Computed values

| formula | case | method | remark | outward kinetic energy left to the HfF4 once it has escaped (estimated after a recoil of 12.9 eV) [eV] | outward kinetic energy left to the HfF4 once it has escaped (estimated after a recoil of 17.23 eV) [eV] | outward kinetic energy left to the HfF4 once it has escaped (estimated after a recoil of 28.71 eV) [eV] |
|---|---|---|---|---|---|---|
| rearranged form of amorphous HfO2 with F, then modified (added HF: 1.7 per nm²) | recoil ejection of HfF from the surface, kick along the outward surface normal applied to HfF as a unit, 4 Hf-F and 1 Hf-O surface bonds, Hf 1.84 Å beneath the topmost atom, 1.19 nm² supercell, T = 0 K | r²SCAN molecular dynamics | not checked against measurements; a learned potential made the glass | 1.40 | 5.42 | 17.54 |